Simulation summary

Formula  Case  Theory  Remark  on-site spring constant k_min of boron in the most compliant direction [eV/Å²]  on-site force constant of B along the intermediate principal axis [eV/Å²]  on-site force constant of B along the stiffest direction [eV/Å²]
indium(III) nitride  B substituting for In, charge +1, 1 unpaired electron, B relaxed off the site  HSE06  from a small supercell, whose images affect the defect strongly  16.5  23.1  23.4